Within r²SCAN+rVV10, the (100) facet of Cd₂CaSe₂S (Cmc2₁) is found to have a surface energy γ of 0.45 J/m².

Within r2SCAN, the (100) facet of TlO₂H (Pnma) is found to have an IP of 7.11 eV.

Within r²SCAN+rVV10, CdNa₂S₂ (P3m1) is found to have a formation energy from the elements of -1.08 eV/atom.

Within r²SCAN+rVV10, CdInCrS4 (Imma) is found to have a bulk elastic modulus of 82 GPa.

Within r2SCAN, InAu₆Mg₃ (P2₁/m) is found to have a theoretical density of 12.67 g cm⁻³, an energy above the lowest-energy combination of other phases of 25 meV atom⁻¹, a cohesive energy per atom of 3.25 eV/atom and an electronic DOS g(EF) of 0.25 per eV per atom.

PbCN2 (Pnma) was studied in HSE06, where its calculated band gap equals 2.50 eV.

Within RPBE, Co₇Fe₉ (Pm3̄m) (remark: on (110)) is found to have a Cdl (RPBE) of 22.4 μF/cm² and a PZC (RPBE) of -0.16 V.

Within HSEsol, Cd8Al8Sb8Te7Se (P1) is found to have a net magnetization of 0.00 μ_B/atom.

Tb₂SbSe (Pmmn) was studied in r²SCAN+rVV10 (remark: 4f moments left out), where its net magnetization equals 0.00 μ_B/atom.

Within r2SCAN, zinc-blende ZnS (F4̄3m) is found to have a surface energy of the most stable (001) termination of 0.796 J/m².

Within rev-vdW-DF2, Bi₄Te₅S (Cm) is found to have a net magnetization of 0.00 μ_B/atom.

The (001) surface of Hf3TiN2 (Amm2) was studied in RPBE (remark: on the Ti side of (001), next to Hf and Ti, at a higher saddle than the lowest, with the bond at 1.85 Å), where its RPBE transition-state energy for N₂ dissociation equals -0.95 eV.

The (021) facet of SnLaH (Cmcm) was studied in r2SCAN, where its work function φ equals 4.06 eV.

CsCl-type TlLa was studied in r²SCAN+rVV10, where its calculated band gap equals 0.00 eV.

SnIn₂ZnO₆ (Ibca) was studied in an optimally tuned hybrid with spin-orbit coupling, where its calculated band gap equals 3.22 eV.

Within r2SCAN, the (101) facet of Cu₂Tl₂GeTe₄ (Ibam) is found to have a surface energy γ of 0.21 J/m².